First-principles data

r2SCAN+rVV10 gives cubic ZnS(110) grown on Sc₂Se₃(001) a work of separation W_sep of 1.07 J/m^2, a shortest interatomic distance across the interface of 2.44 Å and an interface dipole of 0.392 eV. r2SCAN+D4 gives rhombohedral Bi1 Ge1 Te3 (space group R3̄, No. 148) an in-plane strain for the best simple symmetry-conserving match to (0001)-oriented MoS₂ of 13.97 %. r2SCAN+rVV10 predicts that Sr₂TiO₄(001) grown on NbRuSb(100) has a work of separation W_sep of 0.971 J/m^2, a shortest interatomic distance across the interface of 2.06 Å and an interface dipole of -1.95 eV. r2SCAN+rVV10 with HSE06 band edges predicts that CuAu₃(100) on top of rhombohedral CuAlO₂(011̄2) (remark: this method failed a lab check: a barrier's change between two metals on one substrate) has an electron injection barrier of 1.61 eV and a hole injection barrier of 1.88 eV. r²SCAN gives trigonal mercury nickel selenide (HgNi₂Se₃) (space group P3̄m1, No. 164) a mean atomic volume of 19.1 Å^3/atom. r2SCAN+rVV10 gives Immm CsS(101) on Fm-3m LiBr(100) a work of separation W_sep of 0.252 J/m^2, a shortest interatomic distance across the interface of 2.41 Å and an interface dipole of -1.79 eV. r2SCAN+rVV10 predicts that K(111) grown on Y₃TaO₇(110) has a shortest interatomic distance across the interface of 2.67 Å and an interface dipole of -0.434 eV. HSE06 + spin-orbit coupling gives the InP/InGaP (In fraction 0.875) heterojunction (substrate: In₀.₈₇₅Ga₀.₁₂₅P(110)) a conduction band offset ΔE_c (positive if lower in InP) of -0.0208 eV, a valence band offset ΔE_v (positive if lower in In₀.₈₇₅Ga₀.₁₂₅P) of 0.0465 eV, a theoretical bandgap of InP of 1.42 eV and a theoretical bandgap of In₀.₈₇₅Ga₀.₁₂₅P of 1.44 eV. r2SCAN+rVV10 predicts that ZrN(100) grown on KLaTe₂(101̄4) has a shortest interatomic distance across the interface of 2.79 Å and an interface dipole of -0.915 eV. r2SCAN+rVV10 gives SrCaGe(001) grown on SrO(100) a work of separation W_sep of 0.533 J/m^2, a shortest interatomic distance across the interface of 2.50 Å and an interface dipole of 1.70 eV. r2SCAN+rVV10 predicts that BeTe(100) grown on tetragonal BaTiO₃(100), lattice match 2 has a work of separation W_sep of 1.74 J/m^2, a shortest interatomic distance across the interface of 1.49 Å and an interface dipole of 1.16 eV. r2SCAN+rVV10 gives monolayer BiOCl stacked on monolayer WSSe an E_b of 14.1 meV Å⁻², an interlayer distance d of 3.44 Å and an interface dipole of -0.0351 eV. r2SCAN+rVV10 with HSE06 band edges gives Ag(111) on top of B(011̄2), lattice match 4 (remark: this method failed a lab check: a barrier's change between two metals on one substrate) an electron injection barrier of 1.51 eV and a hole injection barrier of 0.545 eV. r2SCAN+rVV10 predicts that CuGaO₂(011̄2) grown on Ba₃TiS₅(001) has a work of separation W_sep of 0.844 J/m^2, a shortest interatomic distance across the interface of 2.26 Å and an interface dipole of 0.616 eV. r2SCAN+rVV10 predicts that TaB₂(101̄2) grown on SrMg₂N₂(101̄1), lattice match 3 (remark: this method failed a lab check: work of separation) has a work of separation W_sep of 1.95 J/m^2. r2SCAN+rVV10 gives Nb₃Ge(100) grown on Ba₃GeO(010) (remark: this method failed a lab check: work of separation) a work of separation W_sep of 1.73 J/m^2.